Cu2O(100) with 5.6 bridging OH per nm² (a model of copper's native oxide), H2 adsorbed on a full inhibitor layer of bis(dimethylamino)dimethylsilane (bound by SiMe2(NMe2)2 + H* → SiC4H12N* + C2H7N; 1.4 per nm²), 1.43 nm² cell, gas at 10 Pa
functional: transition-state theory on rev-vdW-DF2//r2SCAN+rVV10
remark: r2SCAN+rVV10 missed its lab check on layers' densities and losses
log10 of the equilibrium fractional coverage by the intact molecule, ignoring reactions (250 °C): -8.6

Al₂O₃ on InP(001) (In-term.), O atom (bonded to 1 Al at 1.82 Å and 2 In at 2.11 to 2.17 Å; 0.8 Å into the amorphous Al2O3 from the interface) in a stack
functional: HSE06 ΔSCF
remark: atoms' shifts narrowly missed their lab check; one small model of the interface
core-level O 1s binding-energy shift (relative to the mean line inside the amorphous Al2O3): -0.42 eV

SiMe3(NHSiMe3) adsorbed on bare Si0.5Ge0.5(100), with buckled dimers (p(2×2)), coverage 0.82 per nm², intact
functional: rev-vdW-DF2//r2SCAN+rVV10
remark: the same calculation in r2SCAN+rVV10 missed its lab check; one random arrangement of the alloy
adsorption energy (negative if bound): -0.78 eV

O on Se's site in free-standing monolayer 1T-PtSe2
functional: HSE06
most stable charge with Fermi level in mid gap: 0.00 e
only stable charge: 0.00 e

clean W(110) surface, reaction Hf(OtBu)4 → Hf(OtBu)3* + OtBu* (Hf(OtBu)4 = tetrakis(tert-butoxo)hafnium) at a full inhibitor layer of acetic acid (bound by AcOH → C2H3O2* + ½ H2; 7.4 per nm²), in-plane cell area 1.48 nm², pressure of the gas 10 Pa
functional: transition-state theory on optB88-vdW//r2SCAN+rVV10
remark: not checked against measurements; a surface atom is drawn up, over an unknown barrier; from a constrained structure, not a true saddle; the inhibitors move aside, over an unknown barrier; with estimated vibrations
log10 of the rate constant of the reaction from the adsorbed state in s⁻¹ (250 °C): -67.1

ZnInGaO4 (space group R3m), Sb on Ga's site, ordered model, charge +2, no free-carrier scattering, 1e20 defects/cm³, averaged over directions
functional: PBEsol (partly with r2SCAN force constants) + T-matrix and Boltzmann transport
remark: the same calculation in r2SCAN missed its lab check on dopants that give free carriers; the defect's scattering is probably a little low; the real, disordered material conducts heat much less well; probably a little high, from the phonon mesh
reduction of the lattice thermal conductivity at 300 K: 12 %
added thermal resistivity at 300 K: 5.7 m K/kW

W4 cluster on Ti(0001), lowest-energy isomer identified, without surface reaction
functional: PBEsol
remark: the same calculation in r2SCAN+rVV10 missed its lab check; includes a change of the slab's own moment; the program warned about an electronic state; the slab's magnetism may be an artefact
binding energy per atom against isolated adatoms (positive if bound): 0.90 eV

aqueous conversion of [Y(SO4)(H2O)7]⁺ (square antiprismatic, singlet, ligand bound by 1 sulfuryl O) to [Y(SO4)(H2O)6]⁺ (square antiprismatic, singlet, ligand bound by 2 sulfuryl O), balanced by liquid water; ligand, in any protonation state: sulfate
functional: LC-ωPBE-D3(BJ)/SMD//B3LYP-D4 with no outer waters
remark: not checked against measurements
standard Gibbs energy change at 25 °C: -3.3 kJ/mol

perovskite compound SrZrO₃, (111) film, biaxial ε_∥ = 0%, SG Pnma
functional: r2SCAN+rVV10
remark: not checked against measurements
strain energy relative to the stress-free cell: 0.5 meV per formula unit
mean in-plane stress (positive if tensile): 0.4 GPa

corundum (aluminium oxide), Va_{O} center, most stable geometry for each charge state
functional: DD-r2SCAN
remark: the supercell may bias an open shell's anisotropy; not checked against measurements
lowest principal value of the elastic dipole (positive if it expands the crystal) (charge +1, Fermi level at the valence band top): -2.6 eV
middle principal value of the elastic dipole (positive if it expands the crystal) (charge +1, Fermi level at the valence band top): -0.8 eV
highest principal value of the elastic dipole (positive if it expands the crystal) (charge +1, Fermi level at the valence band top): 6.4 eV

amorphous Si3N4 with 4.3 NH2 and 4.3 NH per nm², reaction [C5H7O2]* + WF6 → F* + [C5H7O2]WF5 at a full inhibitor layer of acetylacetone (enol) (bound by Hacac + NH2* → C5H7O2* + NH3; 3.4 per nm²), less one molecule per cell,, 1.16 nm² cell
functional: rev-vdW-DF2//r2SCAN+rVV10
remark: not checked against measurements; its edge-sharing tetrahedra may be unusually reactive; one patch of a glass that a learned potential made; the slab has a lower form
reaction energy (from the separated reactants to the adsorbed products): 0.05 eV
reaction energy (from the separated reactants to the separated products): -0.15 eV

N vacancy near the Si₃N₄/GaN interface, polar faces of GaN, 6.0 Å into the GaN from interface 2, the N face, (000-1), of GaN against Si3N4, total charge +2, reaction: H in the N vacancy → the vacancy + H on a nearby anion
functional: HISS + transition-state theory with a kT/h prefactor
remark: one path at one site in one model; the products have a lower arrangement; not checked against measurements
log10 of the zero-point-corrected reverse rate per second (at 125 °C): -2.6
log10 of the zero-point-corrected reverse rate per second (at 400 °C): 4.0